According to a mean-field microkinetic model on optB88-vdW//rev-vdW-DF2 (worse than guessing on published processes), thermal ALD of CuAl on Al/Cu-terminated η2-CuAl(001) (axes b < c < a) from Cu(acac)2, then Al(CH3)3 (doses: 10 Pa for 2 s then 100 Pa for 10 s, with 5 s purges, acac: acetylacetonate) (remark: this model missed its lab check; growth from the precursor alone may be false; the precursor already loosens a ligand as it lands; the model has no sink for the precursor's carbon, so any that stays limits growth; saturation is unsure, as dense layers rebuild the surface; growth, off the film's composition, with solid C favoured; the co-reactant alone keeps depositing its own metal; the cycles swing, perhaps falsely, and their mean is taken) has a net number of Al atoms deposited per unit area per cycle at 400 °C of 2.6 atoms/nm² and a net number of Cu atoms deposited per unit area per cycle at 400 °C of 0.65 atoms/nm². At the level of a mean-field microkinetic model on rev-vdW-DF2 (worse than guessing on published processes), thermal ALD, film: Al3Ti, starting surface: Al3Ti(110), Al-terminated, pulse sequence: TiI4, Al(C2H5)3 (doses: 10 Pa for 2 s then 100 Pa for 10 s, with 5 s purges) (remark: this model missed its lab check; saturation is unsure, as dense layers rebuild the surface; no growth of Al3Ti, with solid C favoured; that may be false, as this functional puts deposition too far uphill; the amount may depend on the film's assumed reach; the co-reactant alone keeps depositing its own metal) shows a net number of Al atoms deposited per unit area per cycle at 400 °C of 0.25 atoms/nm² and a net number of Ti atoms deposited per unit area per cycle at 400 °C of 0.078 atoms/nm². At the level of a mean-field microkinetic model on optB88-vdW//rev-vdW-DF2 (worse than guessing on published processes), thermal ALD of NiAl on Al/Ni-terminated NiAl(110) from Ni(iPr-amd)2, then Al(CH3)3 (doses: 10 Pa for 2 s then 100 Pa for 10 s, with 5 s purges, iPr-amd: N,N'-diisopropylacetamidinate) (remark: this model missed its lab check; the precursor already loosens a ligand as it lands; the model has no sink for the precursor's carbon, so any that stays limits growth; no growth of NiAl, with solid C favoured; that may be false, as this functional puts deposition too far uphill) shows a net number of Al atoms deposited per unit area per cycle at 100 °C of 0.00 atoms/nm² and a net number of Ni atoms deposited per unit area per cycle at 100 °C of 0.00 atoms/nm².